| Formula | Space group | Functional | Remark | Result |
|---|---|---|---|---|
| La$_{2}$NiO$_{5}$ | No. 66 | r²SCAN+U | - | largest atomic moment 0.93 μB; magnetisation 0.11 T; size of the spin polarisation at Fermi level 41 %; lead of parallel spins over the best other order 7 meV per magnetic atom |
| Co$_{4}$Sn$_{5}$ | No. 116 | DFT-r2SCAN | - | largest atomic moment 1.43 μB; magnetisation 0.00 T; size of the spin polarisation at Fermi level 30 % |
| TaMo$_{2}$N$_{3}$ | No. 12 | DFT-r2SCAN | - | largest atomic moment 0.80 μB; magnetisation 0.00 T; size of the spin polarisation at Fermi level 0.00 %; lead of parallel spins over the best other order -61.6 meV per magnetic atom |
| UNb$_{3}$ | No. 166 | DFT-r2SCAN | - | largest atomic moment 0.42 μB; magnetisation 0.08 T; size of the spin polarisation at Fermi level 8 %; lead of parallel spins over the best other order 47 meV per magnetic atom |
| Ti$_{2}$MoTe$_{4}$ | No. 12 | DFT-r2SCAN | - | largest atomic moment 1.66 μB; magnetisation 0.00 T; size of the spin polarisation at Fermi level 100 %; lead of parallel spins over the best other order -27 meV per magnetic atom |
| Ge$_{2}$IrO$_{6}$ | No. 31 | DFT-r2SCAN | - | largest atomic moment 0.30 μB; magnetisation 0.00 T; size of the spin polarisation at Fermi level 0.00 %; lead of parallel spins over the best other order -8 meV per magnetic atom |
| LaMnAlO4 | P1 | r²SCAN+U | - | largest atomic moment 4.21 μB; magnetisation 0.00 T; lead of parallel spins over the best other order -75 meV per magnetic atom |
| Ni$_{3}$O$_{4}$ | No. 65 | r²SCAN+U | - | largest atomic moment 1.66 μB; magnetisation 0.00 T; lead of parallel spins over the best other order -105 meV per magnetic atom |
| MnTiO4 | I41md | r²SCAN+U | - | largest atomic moment 2.56 μB; magnetisation 0.00 T; lead of parallel spins over the best other order -5.9 meV per magnetic atom |
| BaCu$_{4}$N$_{2}$ | No. 1 | DFT-r2SCAN | - | largest atomic moment 0.20 μB; magnetisation 0.02 T; size of the spin polarisation at Fermi level 11 %; lead of parallel spins over the best other order -23 meV per magnetic atom |
| Ni2CoO3 | P63/mmc | r²SCAN+U | - | largest atomic moment 2.58 μB; magnetisation 0.00 T; lead of parallel spins over the best other order -86 meV per magnetic atom |
| FeScTaO$_{5}$ | No. 129 | r²SCAN+U | - | largest atomic moment 3.35 μB; magnetisation 0.00 T; lead of parallel spins over the best other order -3 meV per magnetic atom |
| Rh$_{3}$F$_{4}$ | No. 1 | DFT-r2SCAN | the magnetic order is undecided | largest atomic moment 1.22 μB; lead of parallel spins over the best other order -3 meV per magnetic atom |
| Mn$_{2}$IrPd$_{2}$Cu | No. 123 | DFT-r2SCAN | - | largest atomic moment 3.88 μB; magnetisation 0.00 T; size of the spin polarisation at Fermi level 0.00 %; lead of parallel spins over the best other order -216 meV per magnetic atom |
| Ti$_{3}$Fe$_{3}$BeSi$_{2}$ | No. 189 | DFT-r2SCAN | - | largest atomic moment 2.01 μB; magnetisation 0.00 T; size of the spin polarisation at Fermi level 0.00 %; lead of parallel spins over the best other order -58 meV per magnetic atom |
| Co2NiCu3As3 | P21/m | r²SCAN+rVV10 | the magnetic order is undecided | largest atomic moment 0.43 μB; magnetisation 0.05 T; size of the spin polarisation at Fermi level 18 %; lead of parallel spins over the best other order 0.0 meV per magnetic atom |